First-principles data

According to Meep, on r2SCAN+rVV10 with the gap of HSE06, GeSiS3 (P21/c) has an efficiency of a flat lens's zone at 532 nm of 67.6 %.

According to Meep, on r2SCAN with the gap of HSE06, calcium uranium nitride (Ca₃UN₄) (I4/mmm) (gap: own, wavelength: 532, pitch: 239, height: 266) has an efficiency of a flat lens's zone at 532 nm of 70.4 %.

According to Meep, on r2SCAN+rVV10 with the gap of HSE06, LiBS₃ (P2₁/c) has an efficiency of a flat lens's zone at 532 nm of 41.2 %.

At the Meep, on r2SCAN with the gap of HSE06 level, In2TiO5 (Pnma) shows an efficiency of a flat lens's zone at 532 nm of 38.2 %.

At the Meep, on r2SCAN with the gap of HSE06 level, Rb2TeO3 (C2/m) shows an efficiency of a flat lens's zone at 532 nm of 13.2 %.

At the Meep, on r2SCAN with the gap of HSE06 level, titanium dioxide(B) shows an efficiency of a flat lens's zone at 532 nm of 46.1 %.

According to Meep, on r2SCAN with the gap of HSE06, Na2TeO3 (P-3) has an efficiency of a flat lens's zone at 532 nm of 17.5 %.

At the Meep, on r2SCAN with the gap of HSE06 level, potassium aluminum molybdate (P3̄m1) shows an efficiency of a flat lens's zone at 532 nm of 20.6 %.

According to Meep, on r2SCAN with the gap of HSE06, tetragonal strontium bismuth niobate has an efficiency of a flat lens's zone at 532 nm of 52 %.

According to Meep, on r2SCAN+rVV10 with the gap of HSE06, monocalcium aluminate (P2₁/m) has an efficiency of a flat lens's zone at 532 nm of 14 %.